A Ga atom (bonded to 4 O; 3.77 Å from the defect) at an O vacancy (charge 0; the missing O was bonded to 1 Ga and 3 Zn; nearest metals Zn at 1.5 Å, Ga at 1.7 Å, Zn at 2.2 Å, Zn at 2.2 Å and Zn at 3.3 Å) in amorphous Ga-Zn-O with Ga:Zn = 1:2 was studied in LAK on r2SCAN geometries (remark: such values missed their lab check; a learned potential made the glass), where its ⁷¹Ga quadrupole coupling constant (C_Q) equals 17.1 MHz.

Within DFT (r2SCAN), a Ga atom (bonded to 4 O; 2.34 Å from the defect) at interstitial H (charge +1; as a hydroxyl; nearest metals Ga at 2.3 Å, In at 2.5 Å, Zn at 2.5 Å, In at 2.8 Å and In at 3.4 Å) in amorphous InGaZnO4 (a-InGaZnO4) (remark: such values missed their lab check; a learned potential made the glass; includes a lasting rearrangement of the glass) is found to have a ⁷¹Ga quadrupole coupling constant (C_Q) of 14.0 MHz and an EFG asymmetry parameter η of 0.52.

Within LAK on r2SCAN geometries, a Ga atom (bonded to 4 O; 3.14 Å from the defect) at an O vacancy with one H 4.3 Å away (charge +1; as H on metal; the missing O was bonded to 1 In and 2 Ga; the metals nearest to the vacant site are Ga at 1.9 Å, In at 2.0 Å, Ga at 2.3 Å, In at 2.9 Å and Ga at 3.5 Å) in amorphous In-Ga-O with In:Ga = 1:2 (remark: such values missed their lab check; a learned potential made the glass; the sign means little, as η is near 1) is found to have a ⁷¹Ga quadrupole coupling constant (C_Q) of -13.1 MHz.

Within DFT (r2SCAN), a Ga atom (bonded to 5 O at 1.90 to 2.10 Å) in amorphous Ga2O3 (a-Ga2O3) (quenched, defect-free, sample ID 7) (remark: such values missed their lab check; a learned potential made the glass) is found to have a ⁷¹Ga quadrupole coupling constant (C_Q) of 18.9 MHz and an EFG asymmetry parameter η of 0.70.

A Ga atom (neighbours O at 1.83, 1.83, 1.84 and 1.85 Å; nearest metal Ga at 3.03 Å; 2.19 Å from the defect) at an O vacancy (charge +2; the missing O was bonded to 3 Ga; nearest metals Ga at 2.0 Å, Ga at 2.2 Å, Ga at 2.2 Å, Ga at 3.1 Å and Ga at 3.6 Å) in amorphous Ga-Zn-O with Ga:Zn = 5:1 was studied in HSE06 on r2SCAN geometries (remark: such values missed their lab check; a learned potential made the glass), where its ⁷¹Ga quadrupole coupling constant (C_Q) equals 20.3 MHz and its EFG asymmetry parameter η equals 0.25.

A Ga atom (bonded to 4 O; 3.64 Å from the defect) at interstitial H (charge +1; as a hydroxyl; nearest metals Ga at 2.3 Å, Zn at 2.4 Å, Ga at 2.5 Å, Ga at 2.5 Å and Zn at 2.6 Å) in amorphous Ga-Zn-O with Ga:Zn = 2:1 was studied in HSE06 on r2SCAN geometries (remark: such values missed their lab check; a learned potential made the glass), where its ⁷¹Ga quadrupole coupling constant (C_Q) equals -16.6 MHz.

Within DFT (r2SCAN), a Ga atom (bonded to 4 O; 3.29 Å from the defect) at interstitial H (charge -1; as H on metal; nearest metals In at 1.8 Å, In at 2.1 Å, In at 3.1 Å, Ga at 3.3 Å and Ga at 3.3 Å) in amorphous In-Ga-O with In:Ga = 1:1 (remark: such values missed their lab check; a learned potential made the glass; usually not the lowest form at this charge; includes a lasting rearrangement of the glass) is found to have a ⁷¹Ga quadrupole coupling constant (C_Q) of 26.3 MHz and an EFG asymmetry parameter η of 0.69.

A Ga atom (bonded to 4 O; 3.46 Å from the defect) at an O vacancy holding one H (charge +1; as H on metal; the missing O was bonded to 1 Ga and 3 Zn; nearest metals Zn at 1.7 Å, Zn at 2.0 Å, Ga at 2.1 Å, Zn at 2.9 Å and Ga at 3.4 Å) in amorphous Ga-Zn oxide (Ga:Zn = 1:1) was studied in DFT (r2SCAN) (remark: such values missed their lab check; a learned potential made the glass; the sign means little, as η is near 1), where its ⁷¹Ga quadrupole coupling constant (C_Q) equals -8.4 MHz and its EFG asymmetry parameter η equals 0.96.

Within HSE06 on r2SCAN geometries, a Ga atom (bonded to 4 O; 3.76 Å from the defect) at interstitial H (charge -1; as a hydroxyl; nearest metals Ga at 2.4 Å, Zn at 2.5 Å, Ga at 2.8 Å, In at 2.8 Å and Zn at 3.0 Å) in amorphous In-Ga-Zn oxide (In:Ga:Zn = 1:4:1) (remark: such values missed their lab check; a learned potential made the glass; metals trap two of the electrons, and in HSE06 such forms are almost never as stable as charge +1) is found to have a ⁷¹Ga quadrupole coupling constant (C_Q) of -17.7 MHz.

Within DFT (r2SCAN), a Ga atom (with a share of the trapped electrons; neighbours O at 1.86, 1.92 and 2.08 Å; nearest metal Zn at 2.40 Å; 2.67 Å from the defect) at an O vacancy holding one H (charge -1; as H on metal; the missing O was bonded to 3 In and 1 Ga; nearest metals In at 2.2 Å, In at 2.6 Å, Ga at 2.7 Å, In at 2.8 Å and In at 3.3 Å) in a-InGaZnO (In:Ga:Zn = 5:1:6) (remark: such values missed their lab check; a learned potential made the glass; it may ionize in a larger cell; metals trap two of the electrons, and in HSE06 such forms are almost never as stable as charge +1) is found to have a ⁷¹Ga quadrupole coupling constant (C_Q) of 24.3 MHz and an EFG asymmetry parameter η of 0.24.

A Ga atom (bonded to 4 O at 1.84 to 1.90 Å) in amorphous In-Ga-O with In:Ga = 2:1 (quenched, defect-free, sample ID 6) was studied in HSE06 on r2SCAN geometries (remark: such values missed their lab check; a learned potential made the glass), where its ⁷¹Ga quadrupole coupling constant (C_Q) equals 22.6 MHz.

A Ga atom (bonded to 5 O; to 4 O without the defect; 3.44 Å from the defect) at an O vacancy holding two H (charge 0; as two H on metals; the missing O was bonded to 2 Ga and 1 Zn; nearest metals Ga at 1.8 Å, Zn at 2.0 Å, Ga at 2.8 Å, Zn at 3.2 Å and Zn at 3.3 Å) in amorphous Ga-Zn-O with Ga:Zn = 1:5 was studied in DFT (r2SCAN) (remark: such values missed their lab check; a learned potential made the glass; includes a lasting rearrangement of the glass; the sign means little, as η is near 1), where its ⁷¹Ga quadrupole coupling constant (C_Q) equals 7.4 MHz and its EFG asymmetry parameter η equals 0.94.

Within HSE06 on r2SCAN geometries, a Ga atom (bonded to 4 O; 3.22 Å from the defect) at an O vacancy (charge +2; the missing O was bonded to 1 In and 2 Ga; nearest metals Ga at 1.9 Å, In at 2.2 Å, Ga at 2.3 Å, Ga at 3.2 Å and Ga at 3.3 Å) in amorphous In-Ga-O with In:Ga = 1:5 (remark: such values missed their lab check; a learned potential made the glass) is found to have a ⁷¹Ga quadrupole coupling constant (C_Q) of -8.0 MHz.

Within HSE06 on r2SCAN geometries, a Ga atom (bonded to 5 O; 2.62 Å from the defect) at an O vacancy (charge +2; the missing O was bonded to 2 In, 1 Ga and 1 Zn; nearest metals In at 2.4 Å, In at 2.5 Å, Ga at 2.6 Å, Zn at 2.9 Å and Zn at 3.0 Å) in amorphous In-Ga-Zn oxide (In:Ga:Zn = 3:2:1) (remark: such values missed their lab check; a learned potential made the glass) is found to have a ⁷¹Ga quadrupole coupling constant (C_Q) of -15.0 MHz.

A Ga atom (bonded to 4 O; 2.49 Å from the defect) at interstitial H (charge +1; as a hydroxyl; nearest metals Ga at 2.5 Å, In at 2.6 Å, In at 2.6 Å, In at 2.9 Å and In at 3.1 Å) in a-InGaZnO (In:Ga:Zn = 5:1:3) was studied in HSE06 on r2SCAN geometries (remark: such values missed their lab check; a learned potential made the glass; the sign means little, as η is near 1), where its ⁷¹Ga quadrupole coupling constant (C_Q) equals -20.4 MHz.

Within LAK on r2SCAN geometries, a Ga atom (with a share of the trapped electrons; neighbours O at 1.86, 1.88 and 1.90 Å; nearest metal Zn at 2.45 Å; 1.64 Å from the defect) at an O vacancy (charge 0; the missing O was bonded to 1 Ga and 3 Zn; nearest metals Zn at 1.5 Å, Ga at 1.6 Å, Zn at 2.0 Å, Zn at 2.7 Å and Zn at 3.5 Å) in a-InGaZnO (In:Ga:Zn = 1:3:6) (remark: such values missed their lab check; a learned potential made the glass) is found to have a ⁷¹Ga quadrupole coupling constant (C_Q) of 14.9 MHz and an EFG asymmetry parameter η of 0.43.

Within HSE06 on r2SCAN geometries, a Ga atom (bonded to 4 O at 1.81 to 1.87 Å) in a-InGaZnO (In:Ga:Zn = 1:2:1) (quenched, defect-free, sample ID 5) (remark: such values missed their lab check; a learned potential made the glass) is found to have a ⁷¹Ga quadrupole coupling constant (C_Q) of 18.0 MHz.

Within LAK on r2SCAN geometries, a Ga atom (neighbours O at 1.87, 1.92, 1.96 and 2.02 Å; H at 1.73 Å; nearest metal In at 3.03 Å; 1.73 Å from the defect) at interstitial H (charge -1; as H on metal; nearest metals Ga at 1.7 Å, In at 1.9 Å, In at 2.3 Å, Zn at 3.2 Å and Ga at 3.5 Å) in a-InGaZnO (In:Ga:Zn = 3:1:2) (remark: such values missed their lab check; a learned potential made the glass; usually not the lowest form at this charge) is found to have a ⁷¹Ga quadrupole coupling constant (C_Q) of 12.2 MHz and an EFG asymmetry parameter η of 0.76.

A Ga atom (bonded to 4 O; 2.71 Å from the defect) at an O vacancy (charge +2; the missing O was bonded to 2 Ga and 1 Zn; nearest metals Ga at 1.8 Å, Zn at 1.9 Å, Ga at 2.7 Å, Ga at 2.7 Å and Ga at 3.4 Å) in a-InGaZnO (In:Ga:Zn = 2:1:1) was studied in LAK on r2SCAN geometries (remark: such values missed their lab check; a learned potential made the glass), where its ⁷¹Ga quadrupole coupling constant (C_Q) equals 21.0 MHz.

A Ga atom (bonded to 4 O; 2.39 Å from the defect) at interstitial H (charge +1; as a hydroxyl; nearest metals Ga at 2.4 Å, In at 2.5 Å, In at 2.5 Å, Zn at 2.7 Å and Ga at 2.9 Å) in amorphous In-Ga-Zn oxide (In:Ga:Zn = 1:3:2) was studied in HSE06 on r2SCAN geometries (remark: such values missed their lab check; a learned potential made the glass), where its ⁷¹Ga quadrupole coupling constant (C_Q) equals 19.9 MHz.

A Ga atom (with a share of the trapped electrons; neighbours O at 1.91, 1.94 and 1.94 Å; nearest metal Ga at 2.44 Å; 1.54 Å from the defect) at an O vacancy holding one H (charge -1; as H on metal; the missing O was bonded to 2 Ga and 1 Zn; nearest metals Ga at 1.5 Å, Ga at 1.7 Å, Zn at 2.1 Å, Zn at 3.2 Å and Zn at 3.4 Å) in a-InGaZnO (In:Ga:Zn = 1:1:2) was studied in LAK on r2SCAN geometries (remark: such values missed their lab check; a learned potential made the glass; metals trap two of the electrons, and in HSE06 such forms are almost never as stable as charge +1), where its ⁷¹Ga quadrupole coupling constant (C_Q) equals -29.9 MHz and its EFG asymmetry parameter η equals 0.23.

Within LAK on r2SCAN geometries, a Ga atom (bonded to 4 O; 3.36 Å from the defect) at an O vacancy (charge +2; the missing O was bonded to 1 In and 2 Ga; nearest metals Ga at 2.4 Å, In at 2.5 Å, Ga at 3.4 Å, In at 3.4 Å and Ga at 3.4 Å) in amorphous In-Ga-Zn oxide (In:Ga:Zn = 2:3:1) (remark: such values missed their lab check; a learned potential made the glass; includes a lasting rearrangement of the glass) is found to have a ⁷¹Ga quadrupole coupling constant (C_Q) of 15.7 MHz.